optB88-vdW predicts that a neutral V(Y) center in Mg₅LaY₂ (I4/mmm) (supercell size: 40 atoms, reference: pure elements) (remark: doubtful: it includes the strain energy of another functional's geometry) has an energy of formation of 1.0 eV.
r²SCAN gives Ta₃NbCo₁₂ (Cmmm) an electronic density of states near the Fermi level (within about 0.4 eV) of 0.824 states/eV per atom.
HSE predicts that Fe₆MnCo₂ (R3̄) has a calculated band-gap energy of 0.0 eV.
N12 predicts that a Ge(Bi) center (site 2 of 2) in SrBi₂ZrO₆ (R3) (1 out of 8) has a M_tot per cell of 1 Bohr magnetons and a max. atomic spin moment ms of 0.277 Bohr magnetons.